DFT results

Within HSE06 on r2SCAN geometries, a Zn atom (neighbours O at 1.97, 1.99, 2.00 and 2.01 Å; nearest metal Zn at 2.64 Å; 4.08 Å from the defect) at an O vacancy (charge +1; the missing O was bonded to 1 In and 3 Zn; nearest metals In at 1.6 Å, Zn at 2.0 Å, Zn at 2.2 Å, Zn at 2.6 Å and Zn at 3.0 Å) in amorphous oxide with a metal composition of In:Ga:Zn = 5:1:6 (remark: a learned potential made the glass; this form is never the stable one in HSE06) is found to have a net s spin on the atom (in its PAW sphere) of 0.002 electrons, a net p spin on the atom (in its PAW sphere) of 0.002 electrons and a net d spin on the atom (in its PAW sphere) of 0.002 electrons.
Within PBEsol ΔSCF on r2SCAN+rVV10 geometries, an N atom (in C6H15NSi; bonded to 2 C and Si) of reacted SiH3(NiPr2) (split into C6H15NSi (on Al and Ru) and 2 × H (on Ru)) on clean RuAl(110) (at a coverage of 1.00/nm²) (remark: its lab check passed, but had no case like this; other products may be lower) is found to have a core-level N 1s binding energy (from the Fermi level, calibrated to one measured line) of 398.40 eV.
Within B3LYP-D4/C-PCM, the first transition state in the aqueous cleavage of the Si-Si bond of Si(OSiH3)(SiH3)(OH)-SiH3 (a cluster model of silicon with oxygen) by HF (3 further explicit waters, etchant at 1 mol/L, associative path; at this point: Si-F forms and 2 H transfers) is found to have a Si-Si distance (bond to the leaving group) of 2.348 Å, a magnitude of the imaginary frequency of 533 cm-1, a Si-F distance (forming bond) of 2.054 Å and an angle between the forming bond and the bond to the leaving group of 81 degrees.
the step in which adsorbed C2H5 and adsorbed O react to give adsorbed CH3CH and adsorbed OH on W(110) was studied in harmonic transition-state theory on r2SCAN+rVV10//rev-vdW-DF2 (remark: the same calculation in rev-vdW-DF2 missed its lab check on barriers), where its log10 of the forward rate constant in s⁻¹ (200 °C, per site at unit coverages) equals -1.0, its log10 of the forward rate constant in s⁻¹ (300 °C, per site at unit coverages) equals 1.4, its log10 of the forward rate constant in s⁻¹ (400 °C, per site at unit coverages) equals 3.2 and its log10 of the backward rate constant in s⁻¹ (300 °C, per site at unit coverages) equals 8.4.